DFT results

ordered AlAs0.5Sb0.5 [R3m], ε_biax = +2% in the (11-20) plane, all other strains zero by CHGNet 0.3.0 (machine-learned potential) -> energy relative to the unstrained cell 6.501 meV/atom, mean in-plane stress, positive in tension 1.799 GPa
Ru4RhCo3 intermetallic [Pmm2], (001) biaxial strain, ε = +2% by DFT (PBEsol) (remark: doubtful) -> energy relative to the unstrained cell 16.13 meV/atom